Calculated properties

When H interstitial near the amorphous ZrO2/amorphous Al2O3 interface (1.9 Å deep in the amorphous ZrO2 measured from interface #2, number of bonds: 1 to O for charge +1 e, 2 to Zr for charge -1 e) is calculated with HSE06 hybrid DFT (remark: one site in one model; this method missed its lab check), the transition level above valence band of amorphous ZrO2 (+1/-1) is 3.96 eV, the transition level below conduction band of amorphous ZrO2 (+1/-1) is 1.10 eV, the transition level above valence band of amorphous Al2O3 (+1/-1) is 3.57 eV and the transition level below conduction band of amorphous Al2O3 (+1/-1) is 1.87 eV.